{"compound": "amorphous InGaZnO4 of low density (4.75 g/cm³)", "system": "Ga atom (bonded to 4 O; 3.18 Å from the defect) at interstitial H (charge -1; as H on metal; nearest metals Ga at 1.5 Å, Ga at 3.2 Å and In at 4.0 Å)", "method": "HSE06 on r2SCAN geometries", "remark": "such values missed their lab check; a learned potential made the glass; usually not the lowest form at this charge", "⁷¹Ga QCC (C_Q) [MHz]": -14.9}